PtIrMg$_{4}$Ge$_{2}$ [P$\bar{6}$m2, hexagonal] by r2SCAN meta-GGA => CIELAB lightness L* 75, CIE a* 1, CIELAB b* 2, C* (CIELAB color) 3
In$_{4}$Au$_{3}$Ba [P4/mmm, tetragonal] by r2SCAN meta-GGA => PDOS(E$_{F}$) of barium 5d orbitals per eV per atom of Ba 0.43, PDOS(E$_{F}$) of gold 5d orbitals per eV per atom of Au 0.074, PDOS(E$_{F}$) of indium 5s orbitals per eV per atom of In 0.067, PDOS(E$_{F}$) of indium 5p orbitals per eV per atom of In 0.42
Cu$_{3}$TlS$_{2}$ [C2/m, monoclinic] by r2SCAN meta-GGA => hole mass along the b-axis 0.26 m_e, effective hole mass along the crystallographic c axis 4.5 m_e, hole effective mass perpendicular to the bc plane 28 m_e
Sc4FeIn [C2/c] by r2SCAN meta-GGA => mean Bader atomic volume of scandium 15.4 Å^3, mean Bader atomic volume of iron 27.9 Å^3, mean Bader atomic volume of indium 44.3 Å^3
Cu$_{2}$SbSe$_{4}$ [P$\bar{4}$2m, tetragonal] by r2SCAN meta-GGA => mean Bader atomic volume of copper 14.7 Å^3, mean Bader atomic volume of antimony 22.9 Å^3, mean Bader atomic volume of selenium 29.2 Å^3
SnAg$_{2}$SrSe$_{2}$S$_{2}$ [C2, monoclinic] by r2SCAN+rVV10 => electric field gradient V$_{zz}$ at Ag -12.7 ×10²¹ V/m², electric field gradient asymmetry η at the silver nucleus 0.83, electric field gradient V$_{zz}$ at Sr -2.25 ×10²¹ V/m², electric field gradient asymmetry η at the strontium nucleus 0.03, magnitude of e²qQ/h at the Sr site 16.6 MHz, frequency of the uppermost Sr NQR line 2.76 MHz
La2MgCoAl [P4/mmm] by r2SCAN meta-GGA => Mg atomic magnetic moment μ(Mg) 0.09 Bohr magnetons, Co atomic magnetic moment μ(Co) 0.25 Bohr magnetons
MnRb$_{2}$GeTe$_{4}$ [I$\bar{4}$2m, tetragonal] by r2SCAN+rVV10 => magnetization M 0.00 Bohr magnetons per atom
InNi$_{4}$Se$_{8}$ [F$\bar{4}$3m, cubic] by HSE06 hybrid DFT => computed band-gap energy 0.00 eV
Ta2VPd8 [C2/m] by r2SCAN meta-GGA => magnetization M 0.00 Bohr magnetons per atom
Al$_{5}$Rh$_{6}$Hf [Cmmm, orthorhombic] by r2SCAN meta-GGA => C$_{abs}$/V of a small sphere in water (400–700 nm) 15 μm²/μm³, C$_{abs}$/V of a small sphere in water (700–1350 nm) 6.2 μm²/μm³
Fe2As [P4/nmm] by r2SCAN meta-GGA => Fermi-level density of states 0.43 per eV per atom